At the transition-state theory on r2SCAN+rVV10 level, one Ar atom in ZrSiO<sub>4</sub> (amorphous) (at one cell's bottleneck, in a ring of 3 Zr, 4 Si and 7 O atoms, centred 1.46 Å from the nearest atom of the undisturbed glass, closest contact Ar to O 2.47 Å) (remark: not checked against measurements; a learned potential made the glass; bonds of the glass change; uncertain by an order of magnitude or more; a real film may be far more permeable) shows a log10 of the permeability in mol/(m s Pa) (that cell's, dilute gas, 25 °C) of -65.0, a log10 of the permeability in mol/(m s Pa) (that cell's, dilute gas, 200 °C) of -46.3, a log10 of the permeability in mol/(m s Pa) (that cell's, dilute gas, 400 °C) of -36.8 and a log10 of the permeability in mol/(m s Pa) (that cell's, dilute gas, 900 °C) of -27.2.
According to transition-state theory on r2SCAN+rVV10, one N2 molecule in La<sub>2</sub>Si<sub>2</sub>O<sub>7</sub> (amorphous) (at one cell's bottleneck, in a ring of 4 La, 1 Si and 5 O atoms, centred 0.95 Å from the nearest atom of the undisturbed glass, closest contact N to O 2.40 Å) (remark: not checked against measurements; a learned potential made the glass; bonds of the glass change; a lower path may be missing; uncertain by an order of magnitude or more; a real film may be far more permeable) has a log10 of the permeability in mol/(m s Pa) (that cell's, dilute gas, 25 °C) of -56.2, a log10 of the permeability in mol/(m s Pa) (that cell's, dilute gas, 200 °C) of -41.2, a log10 of the permeability in mol/(m s Pa) (that cell's, dilute gas, 400 °C) of -33.6 and a log10 of the permeability in mol/(m s Pa) (that cell's, dilute gas, 900 °C) of -25.7.